Simulation summary

In2GaSiSe3 (space group P-3m1, #164)
functional: r2SCAN with independent particles and HSE06's gap, at long wavelengths
long-wavelength birefringence in the independent-particle approximation: 0.140
independent-particle refractive index in the long-wavelength limit: 2.85

Mg3P8Te3 (space group P21/m, #11)
functional: r2SCAN+rVV10 with independent particles and HSE06's gap, at long wavelengths
long-wavelength birefringence in the independent-particle approximation: 0.439
independent-particle refractive index in the long-wavelength limit: 2.68